Simulation summary

H-terminated Si(001)-(2×1) with nonrebonded SB steps, reaction AsH3(g) + H* → AsH2* + H2(g) (exchange with a surface group; the two bonds swap partners) at a surface Si atom at a step's edge, lateral cell area of 4.73 nm²
functional: rev-vdW-DF2//r²SCAN+rVV10
remark: not checked against measurements
adsorption energy before reaction (negative if bound): -0.21 eV
ΔE_rxn from the separated reactants to the separated products: -0.31 eV
reaction energy excluding product desorption (separated reactants to adsorbed products): -0.35 eV
energy needed to release the adsorbed product into the gas phase: 0.04 eV

SiO2 (amorphous, free surface OH: 1.4 nm⁻²), etch step (*O)3SiF + H2O(g) → (*O)2SiF(OH) + *OH (H2O breaking the Si-O back bond), 1.45 nm² slab cell, reaction at the Si with starting bonds of 1.58 Å to F and 1.62, 1.64 and 1.66 Å to O, of which the 1.66 Å one is cleaved
functional: r²SCAN+rVV10
remark: not checked against measurements; one patch of a glass that a learned potential made; one site of one small amorphous model; the surface is metastable, as it has a lower form
reactant adsorption energy (negative if bound): -0.77 eV
energy of reaction (infinitely separated reactants to product): -1.76 eV
energy change on forming the product from the separated reactants at the most favourable site identified: -1.81 eV

adsorbate-free Si(001)-(2×1), reaction PH3(g) → PH2* + H* (dissociative adsorption) at neighbouring atoms of two dimers in one row (bare Ge and bare Ge), lateral cell area of 2.36 nm²
functional: r²SCAN+rVV10
remark: not checked against measurements; the adsorbed state is at another site
adsorption energy before reaction (negative if bound): -1.29 eV